DFT results

1. C12H14CuN4O5 (C2): r2SCAN+rVV10 shifted to the HSE06 gap refractive index at 589 nm (at 11° from c) 1.66, refractive index at 589 nm (along b) 1.76, refractive index at 589 nm (at 28° from a) 1.92
2. Am4OBr6 (P6_3mc): r2SCAN+rVV10 shifted to the HSE06 gap refractive index at 589 nm (across c) 2.49, refractive index at 589 nm (along c) 2.60
3. KErMo2O8 (Pbcn): r2SCAN shifted to the HSE06 gap refractive index at 589 nm (along a) 2.00, refractive index at 589 nm (along b) 2.00, refractive index at 589 nm (along c) 1.98; vs experiment: refractive index 1.877 (at 589 nm)
4. EuHfS3 (Pnma): r2SCAN shifted to the HSE06 gap refractive index at 589 nm (along a) 2.27, refractive index at 589 nm (along b) 2.32, refractive index at 589 nm (along c) 2.54